[r²SCAN] Na4IrPt6Ga6 (Im-3m): shear modulus G = 44 GPa, modulus of elasticity = 116 GPa
[r²SCAN] ZrMo3O8 (P-3m1): shear modulus G = 109 GPa, modulus of elasticity = 279 GPa